(31$\bar{2}$)-oriented Y$_3$Zr$_2$N$_4$ surface in C2/m by r²SCAN => γ$_{surf}$ 1.26 J m-2
(310)-oriented La$_4$ThBi$_5$ surface in I4/m by r2SCAN+rVV10 => γ$_{surf}$ 0.68 J m-2
(11$\bar{1}$)-oriented Pd$_3$B surface in C2/m by r²SCAN => γ$_{surf}$ 1.49 J m-2
Mg2Zr5O12 in P-1, (112) surface by r²SCAN => γ$_{surf}$ 0.94 J m-2
(20$\bar{2}$1)-oriented 4H-silicon carbide surface by r²SCAN (remark: may be polar) => γ$_{surf}$ 3.45 J m-2; vs measured: SiC (phase not stated): mean surface energy = 2.8 J/m² (ceramic)
(10$\bar{1}$0)-oriented Hf$_2$ZnC surface in P6$_3$/mmc by r²SCAN => γ$_{surf}$ 1.64 J m-2
(20$\bar{2}$1)-oriented Nb$_2$MnFe$_3$ surface in P6$_3$/mmc by r²SCAN => γ$_{surf}$ 2.58 J m-2
MgIr2 in P63/mmc, (11-23) surface by r²SCAN => γ$_{surf}$ 2.09 J m-2